{"compound": "In2Ga2S3Se", "space_group": "R3m", "system": "neutral S-on-In antisite (site 2 of 2), 32-atom cell", "method": "r2SCAN+D3(BJ)", "average displacement of first-nearest-neighbor atoms away from the defect site [Å]": 0.185, "maximum host-atom displacement [Å]": 0.861}